## NbSeTe in P-3m1, trigonal, 2D sheet, 1L
PBE+rVV10L results
density of states within about 0.2 eV of the Fermi level: 1.038 states/eV per atom

## Ag3Sn, thin (100)-oriented layer, roughly 7 angstroms thick
r²SCAN+SOC results
density of states within about 0.2 eV of the Fermi level: 0.298 states/eV per atom

## Al2IrPt in P4/mmm, tetragonal
PBE results
density of states within about 0.2 eV of the Fermi level: 0.239 states/eV per atom
mean Fermi velocity: 8.651 10⁵ m/s

## CN2Ti3 (010) in Cmmm, orthorhombic, 19.1 Å slab
rev-vdW-DF2 results
density of states within about 0.2 eV of the Fermi level: 0.355 states/eV per atom

## Cu, (111) film, about 8 Å thick, with Pd for the outermost Cu
LDA results
density of states within about 0.2 eV of the Fermi level: 0.435 states/eV per atom

## O4RuTi (100) in Cmmm, orthorhombic, 12.9 Å slab
WC results
density of states within about 0.2 eV of the Fermi level: 0.658 states/eV per atom

## AgCd, thin (11-20)-oriented layer, roughly 8 angstroms thick
PBEsol results
remark: doubtful
density of states within about 0.2 eV of the Fermi level: 0.432 states/eV per atom

## Fe4Ni in C2/m
PBEsol results
density of states within about 0.2 eV of the Fermi level: 1.132 states/eV per atom
spin polarisation near the Fermi level: -12.81 %
largest spin moment on one atom: 2.354 μB